the third transition state in the aqueous cleavage of the Ga-O bond of Ga(OH)F(H2O)-OGa(OH)2(H2O) (a cluster model of Ga2O3) by HF with H3O⁺, 3 further explicit waters, etchant at 1 mol/L, its parts already together, a path on which the metal first binds the new group; at this point: Ga-O breaks | B3LYP-D4/C-PCM | Ga(central)–O(leaving) bond length 3.343 Å | unsigned wavenumber of the imaginary mode 110 cm⁻¹